Calculated properties

* manganese phosphorus trisulfide (C2/m), manganese-site cadmium, sublattice concentration 1/6: rev-vdW-DF2 net spin moment of the cell 5 μB, largest spin moment on one atom 4.181 μB
* ZnMnTe$_{2}$ (R3m), neutral tellurium-site vacancy (next to 3 Mn and 1 Zn), periodic cell with 28 atoms: DFT (LDA) (remark: not the ground state; doubtful) net spin moment of the cell 35 μB
* spinel Y$_{2}$MgSe$_{4}$, yttrium-site hafnium, dopant: Hf, 25%: DFT-r2SCAN (remark: doubtful) net spin moment of the cell 0.469 μB, largest spin moment on one atom 0.229 μB
* InSc$_{3}$N$_{4}$ (R$\bar{3}$m), nitrogen-site carbon (next to 3 In and 3 Sc), sublattice concentration 1/16: DFT-PBEsol (remark: doubtful) net spin moment of the cell 0.110 μB, largest spin moment on one atom 0.033 μB
* Al$_{3}$GaIn$_{2}$N$_{6}$ (P3m1), nitrogen-site carbon (site 4 of 6), sublattice concentration 1/18: DFT-r2SCAN net spin moment of the cell 1 μB, largest spin moment on one atom 0.399 μB
* H2CdO2 (P-3m1), neutral Cd vacancy, under -1.6% of biaxial strain in the (0001) plane (on the ordered crystal's own axes), 45-atom cell: rSCAN net spin moment of the cell 2 μB, largest spin moment on one atom 0.174 μB
* rutile MgF2 (P42/mnm), neutral Mg vacancy, 24-atom cell: DFT (LDA) (remark: doubtful: the moment doesn't fit the electron count, so bands are partly filled on this k-mesh) net spin moment of the cell 1.062 μB, largest spin moment on one atom 0.167 μB
* CdZn3S4 (P3m1), Sb substituting for Cd, 1 in 4: WC (remark: doubtful: the moment doesn't fit the electron count, so bands are partly filled on this k-mesh) net spin moment of the cell 0.889 μB, largest spin moment on one atom 0.424 μB
* Mg2Zn3O5 (R3m), Mn substituting for Zn (site 3 of 3), 11.1% Mn: PBE+U net spin moment of the cell 5 μB, largest spin moment on one atom 4.601 μB
* ZrBi$_{2}$PbO$_{6}$ (R3), neutral bismuth-site vacancy (site 1 of 2), periodic cell with 30 atoms: WC (remark: doubtful) net spin moment of the cell 0.000 μB, largest spin moment on one atom 0.000 μB
* bcc iron (Im$\bar{3}$m), neutral vacancy, periodic cell with 32 atoms: DFT-PBEsol (remark: doubtful) net spin moment of the cell 65.55 μB
* HfGeTi$_{2}$O$_{8}$ (P3), oxygen-site nitrogen (next to 1 Hf and 1 Ti), dopant: N, 12.5%: LAK net spin moment of the cell 1 μB, largest spin moment on one atom 0.602 μB